A (001) surface slab of RuCaO3 (about 8 Å thick, with sulfur in place of the outermost oxygen) was studied in HSE, where its magnetic moment equals 0.27 μB per atom.
Within r²SCAN, a Pb atom occupying a Si lattice site in α-Ti3C2Si (on 1 of 8 sublattice sites) is found to have a lattice constant a of 3.084 Å, a lattice constant c of 17.84 Å, a mean distance from the doped site to its 6 nearest neighbours of 2.821 Å and a change in volume per atom of 1.754 %.
Within DFT-LDA, orthorhombic Ti2ScN3(010) surface (Immm) (slab thickness = 8.6 Å) is found to have a density of states within about 0.2 eV of the Fermi level of 0.342 states/eV per atom.
Within GAM, a neutral Ta vacancy in AlZrTaO6 (P42nm) (36-atom cell) is found to have a net spin moment of the cell of 5.002 μB and a largest spin moment on one atom of 0.998 μB.
A Pb atom occupying a Sn lattice site in tetragonal SnAg2Mg (P4/mmm) (on 1 of 8 sublattice sites) was studied in HSE12s, where its density of states within about 0.4 eV of the Fermi level equals 0.263 states/eV per atom.
Within OFR2, a Ta atom occupying a Zr lattice site in hexagonal Cu5Zr (P6/mmm) (on 1 of 6 sublattice sites) (remark: doubtful: it includes the strain energy of another functional's geometry) is found to have a substitution energy of 1.82 eV.
Within r²SCAN, a neutral La vacancy in hexagonal Sn3Y2La3 (P63/mcm) (32-atom host supercell) is found to have a density of states within about 0.4 eV of the Fermi level of 0.846 states/eV per atom.
Within PBEsol+DMFT, orthorhombic Co2YLa(010) surface (Amm2) (slab thickness = 10.0 Å) is found to have a largest lasting moment of a d shell in the paramagnet of 0.591 μB, a largest instantaneous moment of a d shell of 1.556 μB and a mass enhancement of the quasiparticles of 1.556.
Within r2SCAN+SOC, tetragonal Pt2RhSc (P4/mmm) is found to have a density of states within about 0.4 eV of the Fermi level of 0.750 states/eV per atom.
Cr substituting for Ti in Ag2CuTiS4 (I-42m) (1 in 4) was studied in r²SCAN, where its density of states within about 0.4 eV of the Fermi level equals 0.463 states/eV per atom.
Within r²SCAN, the (100) surface of Mo5Ag (P2/m) (10.7 Å film) is found to have a surface energy of 2.84 J/m².
A freestanding sheet of trigonal CrSnInF6 (P3) (1 monolayer) was studied in rev-vdW-DF2, where its cleavage energy equals 0.38 J/m².
NbMo3S8 (Cm) was studied in HSE12s, where its density of states within about 0.4 eV of the Fermi level equals 0.217 states/eV per atom.
Within optPBE-vdW, Te substituting for Se in LiInSe2 (I41/amd) (1 in 16) (remark: doubtful: it includes the strain energy of another functional's geometry) is found to have a substitution energy of 0.71 eV.
A (11-20) surface slab of Zn6Ir2Mg (approximately 7 Å in thickness, {10-10}-oriented with respect to the parent hexagonal axes) was studied in r²SCAN, where its work function equals 4.16 eV.
Within r²SCAN, a neutral Sc vacancy in LaScZn2 (P4/mmm) (32-atom cell, from the pure elements) is found to have a formation energy of 2.16 eV.
trigonal VNb4TaC3 (P3m1) was studied in r²SCAN, where its lattice constant a equals 3.097 Å and its lattice constant c equals 14.68 Å.
orthorhombic AlAu2(010) surface (Cmc21) (slab thickness = 8.8 Å) was studied in GGA-PBEsol, where its work function equals 4.72 eV.
tetragonal GaRhSr (P4/nmm) was studied in r2SCAN+SOC, where its density of states within about 0.2 eV of the Fermi level equals 0.241 states/eV per atom.
A neutral Ir vacancy in IrZnGa4 (I4/mcm) (24-atom cell, from the pure elements) was studied in GGA-PBEsol, where its formation energy equals 1.89 eV.
Within HSEsol, monoclinic CaSrSiGeN2 (Pm) is found to have a density of states within about 0.4 eV of the Fermi level of 0.157 states/eV per atom.
trigonal BiSnCuAu(11-20) surface (P3m1) (slab thickness = 4.4 Å) was studied in r²SCAN, where its density of states within about 0.2 eV of the Fermi level equals 0.472 states/eV per atom.
Within r²SCAN, neutral antisite Rh on the Bi sublattice (site 3 of 4) in tetragonal Bi8Rh3Y4 (P-4m2) (30-atom host supercell) is found to have a density of states within about 0.4 eV of the Fermi level of 0.692 states/eV per atom.
trigonal In2ScN3(11-20) surface (P3m1) (slab thickness = 7.0 Å) was studied in AM05, where its electron affinity equals 3.39 eV.
hexagonal In3NiRh2Y3(10-10) surface (P-62m) (slab thickness = 6.4 Å) was studied in HSE, where its work function equals 3.22 eV.
A Cd atom occupying an Al lattice site (next to 6 Ag, 7 Al and 1 Y) in monoclinic Al7Ag5Y (C2) (on 1 of 14 sublattice sites) was studied in r²SCAN, where its lattice constant a equals 10.72 Å, its lattice constant b equals 9.049 Å, its lattice constant c equals 5.506 Å, its mean distance from the doped site to its 14 nearest neighbours equals 3.074 Å and its change in volume per atom equals 1.034 %.
Within MS-PBEl, a neutral Si vacancy in tetragonal Pd2ZrSi2 (I4/mmm) (vs. pure elements, 25 atoms/cell) (remark: doubtful: it includes the strain energy of another functional's geometry) is found to have a formation energy of 2.11 eV.
Within HSE, monoclinic TiScLa2O6(010) surface (P21/c) (slab thickness = 8.5 Å) is found to have a calculated band gap of 1.99 eV.
A neutral H interstitial in SnGeO2 (P4/nmm) (32-atom cell, from the pure elements) was studied in r²SCAN (remark: doubtful: it includes the strain energy of another functional's geometry), where its formation energy equals 1.31 eV.
Within r2SCAN+rVV10, tetragonal BiSc2O(100) surface (P4/nmm) (slab thickness = 10.5 Å) is found to have a surface energy of 1.18 J/m².
orthorhombic BiMnSe2Br(010) surface (Pnma) (slab thickness = 8.0 Å) was studied in GGA-PBEsol (remark: not the ground state), where its ionization energy equals 4.95 eV.
Within HSE, the (010) surface of Ta2Nb7 (C2/m) (7.0 Å film) (remark: doubtful: it includes the strain energy of another functional's geometry) is found to have a surface energy of 2.36 J/m².